the aqueous equilibrium [Cd(H2O)7]²⁺ + C6H5O7³⁻ ⇌ [Cd(C6H5O7)(H2O)5]⁻ + 2 H2O, ligand, in any protonation state: citrate by r²SCAN-D4/SMD//B3LYP-D4 with no outer waters (remark: the same calculation in ωB97M-V/SMD missed its lab check; the method's mean absolute error on like measurements is 8.8 log units) => log10 of the binding constant at 25 °C 16.4
the aqueous equilibrium [Co(H2O)6]²⁺ + HO2⁻ ⇌ [Co(HO2)(H2O)5]⁺ + H2O, ligand, in any protonation state: peroxide by r²SCAN-D4/SMD//B3LYP-D4 with no outer waters (remark: the same calculation in ωB97M-V/SMD missed its lab check; the method's mean absolute error on like measurements is 8.8 log units) => log10 of the binding constant at 25 °C 14.3